Compound; System; Theory; Remark; Result
interstitial fluorine just below the copper (110) surface; 1.8 F atoms/nm², most stable site 2.15 to 4.3 Å deep; BEEF-vdW on rescaled rev-vdW-DF2 geometries; "the same calculation in rev-vdW-DF2 missed its lab check on pure metals; a whole plane shifted sideways, so it may depend on the slab's size; metastable, as a structure with a displaced host atom lies lower"; absorption energy E_abs of F referenced to HF(g) − 1/2 H2(g) (negative when exothermic) 2.44 eV
atomic fluorine occupying a subsurface interstice of silicon/titanium-terminated TiSi(210); axes b < c < a, 1.0 F atoms/nm², most stable site 2.15 to 4.3 Å deep; RPBE on rescaled rev-vdW-DF2 geometries; the same calculation in rev-vdW-DF2 missed its lab check on pure metals; "absorption energy E_abs of F referenced to HF(g) − 1/2 H2(g) (negative when exothermic) 2.28 eV; relative energy (on-surface fluorine taken as zero) 3.57 eV"
subsurface interstitial B under the ferromagnetic Ni(100) surface; 1.8 B atoms/nm², most stable site up to 2.15 Å deep; rev-vdW-DF2; "this method missed its lab check on pure metals; a host atom moved far off its site"; "B absorption energy E_abs referenced to gas-phase BH3 − 3/2 H2 (negative values are exothermic) -1.45 eV; relative energy (on-surface boron taken as zero) 0.33 eV"
O occupying an interstitial site under the Ni-terminated (100) surface of delta-Ni2Si; axes b < a < c, 1.9 O atoms/nm², most stable site 2.15 to 4.3 Å deep; r2SCAN+rVV10 on rescaled rev-vdW-DF2 geometries; "the same calculation in rev-vdW-DF2 missed its lab check on pure metals; the clean slab may be magnetic"; absorption energy E_abs (O from gaseous H2O minus H2, negative values exothermic) 2.50 eV
interstitial fluorine just below the tungsten (100) surface; 1.2 F atoms/nm², most stable site up to 2.15 Å deep; RPBE on rescaled rev-vdW-DF2 geometries; the same calculation in rev-vdW-DF2 missed its lab check on pure metals; "absorption energy E_abs of F referenced to HF(g) − 1/2 H2(g) (negative when exothermic) 5.19 eV; relative energy (on-surface fluorine taken as zero) 6.80 eV"